Simulation summary

Within PET-OMat-S (machine-learned potential), a neutral Ga-on-Mn antisite in MnPd3Ga2 in P4/mmm (24-atom cell, from the pure elements) (remark: doubtful: it relaxed to a cell whose proportions differ from the given one's by over 8%) is found to have a formation energy E$_f$ of -0.7 eV. A neutral P vacancy (8-fold site) in Zr3Pd4P4 in Immm (33-atom cell, from the pure elements) was studied in r2SCAN, where its formation energy E$_f$ equals 2.3 eV.